{"compound": "VGaRb4F12", "space_group": "P-3m1, trigonal", "system": "-1.5% uniaxial strain parallel to [0001]", "method": "GGA-PBEsol", "volume [Å³ per atom]": 16.9}